Mn2 N3 Si1 (Cmc2<sub>1</sub>, No. 36)
functional: DFT (r2SCAN)
density ρ: 4.64 g/cc
formation energy ΔE<sub>cp</sub> relative to the most competing phases: 86 meV/atom
crystal binding energy relative to isolated atoms: 5.06 eV per atom
DOS at the Fermi level: 0.12 per eV per atom

S1 Sb2 Se3 Sn1 (P2<sub>1</sub>/m, No. 11)
functional: r²SCAN+rVV10
density ρ: 5.53 g/cc
formation energy ΔE<sub>cp</sub> relative to the most competing phases: 12 meV/atom
crystal binding energy relative to isolated atoms: 3.24 eV per atom

Co1 Ni1 Sc1 Si3 Sm2 (Cmc2<sub>1</sub>, No. 36)
functional: DFT (r2SCAN)
density ρ: 6.21 g/cc
DOS at the Fermi level: 0.554 per eV per atom

TlSe-type InGaTe<sub>2</sub> (I4/mcm, No. 140)
functional: r²SCAN+rVV10
density ρ: 6.12 g/cc
formation energy ΔE<sub>cp</sub> relative to the most competing phases: 79 meV/atom
crystal binding energy relative to isolated atoms: 3.02 eV per atom
DOS at the Fermi level: 0.05 per eV per atom